Calculated properties

With DFT-PBEsol, we obtain for interstitial helium diffusion in 4H-silicon carbide (path: the lowest for long-range travel within one plane, charge 0) (remark: not checked against measurements) a barrier height for migration of 2.05 eV. Calculations on silicon (Si) (space group Fd-3m) (under a constant hydrostatic pressure of 4 GPa, in tension along [100], other stresses relaxed, stress and strain counted from the hydrostatic state) with DFT (r2SCAN) yield a lateral strain ε_lat parallel to [010] at 1% axial extension of -0.3 %, a lateral strain ε_lat parallel to [010] at 2.5% axial extension of -0.7 %, a lateral strain ε_lat parallel to [010] at 5% axial extension of -1.4 %, a lateral strain ε_lat parallel to [010] at 7.5% axial extension of -1.9 %, a lateral strain ε_lat parallel to [010] at 10% axial extension of -2.5 % and a lateral strain ε_lat parallel to [010] at 12.5% axial extension of -2.9 %. With rev-vdW-DF2 on r2SCAN+rVV10 geometries, we obtain for one Bi atom on free-standing monolayer 1H-MoS2 with Nb in place of one Mo (remark: the same calculation in r2SCAN+rVV10 missed its lab check) a depth of the deepest binding site below the free-atom energy (positive if bound) of 1.49 eV, an ETS (through-sheet penetration, free atom = 0) of 5.93 eV, an energy at the global minimum site vs. adatom on the pristine sheet of -1.09 eV and an energy at the through-sheet saddle point with respect to an adatom on the defect-free sheet of 6.33 eV. Calculations on the initial uptake of bis(ethylcyclopentadienyl)ruthenium with no inhibitor on TiN(111), with a full layer of O in the places of the next N, and H on one O in three versus methylated amorphous SiO2 (a model of SiOCH), with 2.8 Si-CH3 and 1.4 OH per nm² (precursor at 10 Pa) with transition-state theory on r2SCAN+rVV10 (no better than guessing on published processes) (remark: this method missed its lab check on sticking probabilities; first steps on ideal surfaces, not a film's selectivity; one patch of a glass that a learned potential made; the limits are for a further step that takes 1 s or no time; the slab may have a lower form; this approach missed its lab check on selectivity; uptake on SiOCH may be too high; uptake on oxidised TiN is rough) yield a lower limit of log10 of the uptake rate on oxidised TiN over that on SiOCH at 150 °C of 2.2 and a log10 of the oxidized-TiN/SiOCH uptake rate ratio, upper limit, at 150 °C of 22.8. Calculations on a two-atom system of uncharged In and W in free space (lowest electronic state found, head-on collision, by centre-of-mass energy) with scalar-relativistic r2SCAN (remark: not checked against measurements; lacks spin-orbit coupling, which matters here) yield a minimum internuclear distance at a collision energy of 1 eV of 2.148 Å, a minimum internuclear distance at a collision energy of 3 eV of 2.016 Å, a minimum internuclear distance at a collision energy of 10 eV of 1.787 Å, a minimum internuclear distance at a collision energy of 30 eV of 1.528 Å and a minimum internuclear distance at a collision energy of 100 eV of 1.236 Å. With LAK on r2SCAN geometries, we obtain for an O atom (bonded to 2 Ga and 1 Zn; 3.18 Å from the defect) at an O vacancy holding one H (charge +1; as H on metal; the missing O was bonded to 1 In and 2 Ga; nearest metals Ga at 1.9 Å, In at 2.5 Å, Ga at 2.9 Å, Ga at 2.9 Å and Ga at 3.3 Å) in amorphous In-Ga-Zn-O (In:Ga:Zn = 1:4:1) (remark: such values missed their lab check; a learned potential made the glass) a ¹⁷O C_Q of 5.64 MHz. Calculations on YMgPd intermetallic (space group P-62m) (r2SCAN structure) with DFT (r2SCAN) yield an average Fermi velocity of 3.82 ×10⁵ m/s. With DFT (r2SCAN), we obtain for monoclinic (P21/c) Hf0.5Zr0.5O2 with Ca on 3.12% of the cation sites, compensating vacancies on 1.56% of the O sites and uncompensated vacancies on 1.56% of the O sites (stress-free, one quasi-random Zr16Hf15CaO62 cell) (remark: not checked against measurements) a ΔE relative to the polar Pca2_1 phase of -40.6 meV per formula unit. With transition-state theory on RPBE//r2SCAN+rVV10, we obtain for the reaction H* + H* → H2(g) (recombinative desorption) at two neighbouring top atoms (Ga-H and Ga-H) on H-covered GaN(0001), strained by −3.0% in its plane (H on three top atoms in four, 0.99 nm² cell) (remark: r2SCAN+rVV10 missed its lab check on barriers) a log10 k (k in s⁻¹) at 700 °C of 2.0, a log10 k (k in s⁻¹) at 900 °C of 4.2 and a log10 k (k in s⁻¹) at 1100 °C of 5.7. Calculations on an O atom (bonded to 1 In, 1 Ga and 2 Zn; 3.96 Å from the defect) at interstitial H (charge +1; as a hydroxyl; nearest metals Ga at 2.4 Å, Ga at 2.5 Å, Zn at 2.7 Å, Ga at 3.0 Å and Ga at 3.1 Å) in InGaZnO4 in the amorphous phase with DFT (r2SCAN) (remark: not checked against measurements; a learned potential made the glass; without the cell's charged background, about 0.2 eV higher per unit of positive charge; with the core hole its sign may differ) yield an O 1s XPS binding energy shift (initial-state approximation) referenced to the mean of all O sites in the defect-free film of 0.84 eV and an initial-state chemical shift of the O 1s XPS binding energy from the same atom's defect-free value of 0.05 eV. With r2SCAN ΔSCF on HSE06 geometries, we obtain for an O atom (bonded to 3 Si at 1.76 to 1.88 Å; 2.6 Å from the defect's centre; 1.6 Å into the Si from the interface) at interstitial H (charge +1; 0.5 Å into the amorphous SiO2 from the interface) in a stack of (001)Si/SiO2 structure (model no. 3) (remark: atoms' shifts narrowly missed their lab check; one small model of the interface; includes a wider rearrangement of the stack; a final state kept from drawing electrons into an empty level) an O 1s binding energy shift with respect to the same atom without the defect of 2.13 eV. With transition-state theory on optB88-vdW//r2SCAN+rVV10, we obtain for the reaction O-[C3H9Si]* + HfCp2Me2 → O-Hf(C5H5)2Me* + [C3H9Si]Me (HfCp2Me2 = bis(cyclopentadienyl)dimethylhafnium) at a full inhibitor layer of (dimethylamino)trimethylsilane (bound by SiMe3(NMe2) + H* → SiC3H9* + C2H7N; 2.8 per nm²), less one molecule per cell, on amorphous SiO2 film surface with an areal OH density of 4.1/nm² (1.45 nm² cell, gas at 10 Pa) (remark: not checked against measurements; an unconfirmed saddle; one patch of a glass that a learned potential made; the slab has a lower form; with estimated vibrations) a common logarithm of the forward reaction rate coefficient (per second, from the adsorbed state) at 250 °C of -8.6. With r2SCAN+rVV10, we obtain for orthorhombic antipolar Hf0.5Zr0.5O2 (space group No. 61, Pbca) containing lanthanum on 6.25% of its cation sites and charge-balancing oxygen vacancies on 1.56% of its O sites (clamped to the polar phase's (111) plane at +1% biaxial strain, in its own lowest orientation, one quasi-random Hf15Zr15La2O63 cell) an average Bader charge of La of 2.14 e, an average Bader charge of Hf of 2.73 e, an average Bader charge of Zr of 2.68 e and an average Bader charge of O of -1.36 e. Calculations on hydrogen on oxygen's site in a stack of monoclinic HfO2(010) sandwiched between TiN(001) electrodes (1.8 Å from the electrode's outer plane at interface 1, at a site bonded to 3 Hf + 1 Ti, 9.4×10¹³ per cm²) with DFT (r2SCAN) (remark: one site in one model; only its sign was checked against measurements) yield an electron injection barrier shift (positive = EWF increase) of -0.24 eV. With r2SCAN on r2SCAN+rVV10 geometries, we obtain for a surface Hf atom (bonded to 6 O, and to O of the adsorbate; 1.7 Å below the adsorbate-free surface's top heavy atom) beside adsorbed atomic O on monoclinic HfO2(-111) hydroxylated to 2.3 bridged and 2.3 terminal OH groups/nm² (coverage 0.76 per nm²) a net Bader charge of the hafnium atom in the ground state of 2.65 e and a Hf Bader charge (core-hole state, incl. hole charge) of 2.79 e. Calculations on gaseous SiEt(OMe)3 (name: ethyltrimethoxysilane) with B2GP-PLYP-D3(BJ)//ωB97X-D3(BJ) (remark: not checked against measurements) yield a first vertical ionization energy of 9.94 eV and an IP_ad of 8.88 eV.